Simulation summary

SrAuH₃ (R3m), using the BaAuH₃ cell parameters by HSE06 -> calculated lowest direct bandgap 3.404 eV
Pb₂CdSn₂S₅ (R-3m), under biaxial strain of +1.5% in the (0001) plane by HSE06 -> calculated lowest direct bandgap 0.670 eV
SrScInSnO₆ (R3) by HSE06 -> calculated lowest direct bandgap 4.299 eV
Na2PbGeSe4 (Cm), +0.75% biaxial strain in the (010) plane by HSE06 -> calculated lowest direct bandgap 2.327 eV